Computed values

r2SCAN+rVV10 predicts that monoclinic In8Pb2AsP3 (Pm) has a volume of 24.7 A^3/atom.